Computed values

B1 HfN | r²SCAN+rVV10//rev-vdW-DF2 (remark: not checked against measurements) | heat of formation at 298 K from solid hafnium and N$_{2}$ gas at 1 bar, with harmonic phonons: -1.972 eV/atom
molybdenite (MoS$_{2}$) (P6$_{3}$/mmc, hexagonal), Pb on the Mo site | r²SCAN+rVV10 with HSE06 band edges (remark: such peaks were too low in GaN) | peak photon energy emitted if hole capture by the -2 charge state is radiative: 0.93 eV